{"compound": "FeCoB", "space_group": "Ima2, #46", "system": "+1.5% biaxial strain in the (001) plane", "method": "LDA", "maximum first-shell bond length around cobalt [angstrom]": 2.660, "lattice strain Δd/d0 of the (001) planes [%]": -1.286}
{"compound": "LaCoO3", "space_group": "Imma, #74", "system": "-3% biaxial strain in the (010) plane", "method": "PBEsol", "maximum first-shell bond length around cobalt [angstrom]": 1.980, "lattice strain Δd/d0 of the (010) planes [%]": 3.483}
{"compound": "NaCoO2", "space_group": "Pmmn, #59", "system": "+2% uniaxial strain along [001]", "method": "PBE", "maximum first-shell bond length around cobalt [angstrom]": 1.899, "strain averaged over the two transverse directions [%]": -0.555}
{"compound": "ordered W0.5Mo0.5CoAl2", "space_group": "Pmm2, #25", "method": "PBE", "remark": "not the ground state", "maximum first-shell bond length around cobalt [angstrom]": 2.943}
{"compound": "WMnCo2P2", "space_group": "Pmn21, #31", "method": "PBEsol", "maximum first-shell bond length around cobalt [angstrom]": 2.249}
{"compound": "Co2PtAl", "space_group": "Pmmm, #47", "system": "+0.8% biaxial strain in the (100) plane", "method": "PBEsol", "maximum first-shell bond length around cobalt [angstrom]": 2.697, "lattice strain Δd/d0 of the (100) planes [%]": -0.502}
{"compound": "Fe2CoNi", "space_group": "Pmmm, #47", "system": "+0.5% uniaxial strain along [010]", "method": "PBEsol", "maximum first-shell bond length around cobalt [angstrom]": 2.498}
{"compound": "CoFe", "space_group": "Cmmm, #65", "system": "-3% biaxial strain in the (001) plane", "method": "PBEsol", "maximum first-shell bond length around cobalt [angstrom]": 2.431, "lattice strain Δd/d0 of the (001) planes [%]": 2.122}
{"compound": "PtCoSi2", "space_group": "Pmc21, #26", "system": "+1.2% uniaxial strain along [100]", "method": "PBE", "maximum first-shell bond length around cobalt [angstrom]": 2.881, "strain averaged over the two transverse directions [%]": -0.387}
{"compound": "Fe3CoB2", "space_group": "Fmm2", "system": "+0.8% uniaxial strain along [010]", "method": "PBE", "maximum first-shell bond length around cobalt [angstrom]": 2.696, "strain averaged over the two transverse directions [%]": -0.196}
{"compound": "Co3NiCu2", "space_group": "Cm, #8", "system": "+1% uniaxial strain along [010]", "method": "PBE", "maximum first-shell bond length around cobalt [angstrom]": 2.589, "strain averaged over the two transverse directions [%]": -0.309}
{"compound": "ZrCoH3", "space_group": "Cmcm", "method": "PBE", "maximum first-shell bond length around cobalt [angstrom]": 1.766}
{"compound": "Mn2CoNiP2", "space_group": "Pmn21", "system": "+1.5% biaxial strain in the (001) plane", "method": "PBEsol", "maximum first-shell bond length around cobalt [angstrom]": 2.729, "lattice strain Δd/d0 of the (001) planes [%]": -1.079}
{"compound": "RuIrCo2", "space_group": "C2/m", "system": "+0.8% uniaxial strain along [010]", "method": "PBE", "maximum first-shell bond length around cobalt [angstrom]": 2.674, "strain averaged over the two transverse directions [%]": -0.186}
{"compound": "Co3NiSi8", "space_group": "Cmmm", "system": "+2% uniaxial strain along [010]", "method": "PBEsol", "maximum first-shell bond length around cobalt [angstrom]": 2.312, "strain averaged over the two transverse directions [%]": -0.733}
{"compound": "WMn3Co4P4", "space_group": "Pm, #6", "system": "+0.75% biaxial strain in the (100) plane", "method": "PBE", "maximum first-shell bond length around cobalt [angstrom]": 2.742, "lattice strain Δd/d0 of the (100) planes [%]": -0.681}
{"compound": "MnFe2CoNi8", "space_group": "Pmm2, #25", "method": "PBE", "maximum first-shell bond length around cobalt [angstrom]": 2.553}
{"compound": "CoPdSi2", "space_group": "P21, #4", "system": "-1.2% uniaxial strain along [100]", "method": "PBEsol", "maximum first-shell bond length around cobalt [angstrom]": 2.874, "strain averaged over the two transverse directions [%]": 0.470}
{"compound": "FeCoB2", "space_group": "Pmn21, #31", "method": "PBEsol", "maximum first-shell bond length around cobalt [angstrom]": 2.109}
{"compound": "ordered K0.5Na0.5Co2Se2", "space_group": "C2/m, #12", "system": "+1.5% biaxial strain in the (001) plane", "method": "PBE", "maximum first-shell bond length around cobalt [angstrom]": 2.366, "lattice strain Δd/d0 of the (001) planes [%]": -1.012}
{"compound": "CoNi2Si6", "space_group": "Immm, #71", "method": "r2SCAN", "maximum first-shell bond length around cobalt [angstrom]": 2.304}
{"compound": "ordered CoNiSi0.5Ge0.5", "space_group": "Pm, #6", "system": "+1.5% uniaxial strain along [001]", "method": "PBEsol", "maximum first-shell bond length around cobalt [angstrom]": 2.796, "strain averaged over the two transverse directions [%]": -0.504}
{"compound": "CoNi3B2", "space_group": "Fmm2, #42", "system": "+1.5% uniaxial strain along [001]", "method": "PBE", "maximum first-shell bond length around cobalt [angstrom]": 2.710, "strain averaged over the two transverse directions [%]": -0.433}
{"compound": "CoNi3Si8", "space_group": "Cmmm, #65", "method": "PBE", "maximum first-shell bond length around cobalt [angstrom]": 2.322}